First-principles data

Crystal  Symmetry  Theory  Modulus of rigidity (G) [GPa]  Modulus of elasticity in tension [GPa]
orthorhombic HfTi₂O (hafnium titanium oxide)  #65  r2SCAN  108  264
tetragonal TbCuOS  #129  r2SCAN  45  117
Ti4NiSi4  Pnma  r2SCAN  73  189
Ba3Sc2O6  I4/mmm  r2SCAN  49  126
monoclinic FeSbTe  #14  r2SCAN  63  145
Nd3Rh7Sb4  C2/m  r2SCAN  53  141
orthorhombic Nb₆V₃Ni₃C₂ (niobium vanadium nickel carbide)  #44  r2SCAN  122  309
hexagonal Mo₁₅Se₁₉ (molybdenum selenide)  #176  r2SCAN  18  47